We ran v2-sregTM on the neutral point defect V_Ga in Mg5Ga4Al4 (P-1, #2) (26-site supercell) and found that its density of states within about 0.4 eV of the Fermi energy is 0.406 states/eV per atom.
We ran vdW-DF3-opt2 on In5Se8 (I-4m2, #119) and found that its density of states within about 0.4 eV of the Fermi energy is 0.572 states/eV per atom.
We ran HSE06 on Nb2VRu6Zn3 (Immm, #71) and found that its density of states within about 0.4 eV of the Fermi energy is 0.631 states/eV per atom and its enthalpy of mixing ΔH_mix from the Fm-3m end members NbRu2Zn and VRu2Zn is 3.381 meV/atom.
We ran r²SCAN on MnPd2Au (P4/mmm, #123) and found that its density of states within about 0.4 eV of the Fermi energy is 0.411 states/eV per atom, its spin polarization ratio near the Fermi energy is -8.22 % and its highest spin magnetic moment among all atomic sites is 4.313 Bohr magnetons.